First-principles data

formula  system  functional  remark  initial-state component of the F 1s binding energy shift with respect to F bound to Xe in gaseous XeF2 [eV]
bare anatase TiO2(101)  F atom (bonded to Xe) of intact adsorbed XeF2, coverage 0.86 per nm²  r²SCAN ΔSCF on r²SCAN+rVV10 geometries  not checked against measurements; at best metastable, as a reacted form is lower  1.25